Calculated properties

Formula; Space group; Theory; Remark; Energy of mixing from Ge2PtS6 and Ge2PtSe6 in the C2/m structure [meV/atom]
Ge2PtSe2S4; Cm; DFT (LDA); doubtful: it includes the strain energy of another functional's geometry; 10.62